Computed values

DFT-HSE06 run on monoclinic Au4In2Sb (P2_1/m, No. 11), neutral gold vacancy defect (8-fold site), 28-atom cell, from the pure elements (remark: doubtful: it includes the strain energy of another functional's geometry) finished: E_form = 0.5 eV
DFT-r2SCAN run on trigonal Ru2Rh (P-3m1, No. 164) finished: DOS within ~0.4 eV of E_F = 0.994 states/eV per atom
DFT-HSE06 run on cubic Pd5Cu5B2 (F-43m, No. 216), gallium incorporated on the boron sublattice, 1 in 4 finished: DOS within ~0.4 eV of E_F = 0.223 states/eV per atom
MACE-MPA-0 (machine-learned potential) run on orthorhombic CrRu2 (Pnma, No. 62), (010)-oriented surface, 4.0 Å film finished: surface energy σ = 2.1 J/m2
TASK run on orthorhombic YFeIn5 (Pmmm, No. 47), zirconium incorporated on the yttrium sublattice, 1 in 4 finished: DOS within ~0.4 eV of E_F = 0.342 states/eV per atom, net spin magnetisation per cell = 0.001 μ_B, largest on-site spin moment = 2.661 μ_B
HISS run on monoclinic Ga2AlB2As5 (Cm, No. 8) finished: theoretical direct band gap = 1.379 eV
HSE12 run on V7Rh (I4/mmm), Cr substituting for V (next to 1 Rh and 13 V), 1 in 28 finished: DOS within ~0.4 eV of E_F = 0.619 states/eV per atom
MACE-MPA-0 (machine-learned potential) run on monoclinic CaBiS2Br (C2/m, No. 12), (010)-oriented surface, 4.0 Å film finished: surface energy σ = 0.3 J/m2